Computed values

Task: estimate the SG4 result for the magnesium lead mercury selenide Mg2PbHg4Se7 [R3m, rhombohedral].
Answer: E_f -0.4 eV atom⁻¹

Q: What does DFT (LDA) give for Ti4MoRu3 [P4/mmm] (remark: doubtful: it includes the strain energy of another functional's geometry)?
A: The E_f is -0.6 eV atom⁻¹.